Computed values

HISS run on Sn_In with added F near the a-HfO₂/a-In₂O₃ interface, 3.0 Å into the a-In₂O₃ from interface 1 (remark: one site in one model; a metastable level in HSE06; the same calculation in HSE06 missed its lab check) finished: +1/0 CTL referenced to the VBM of amorphous In₂O₃ = 1.37 eV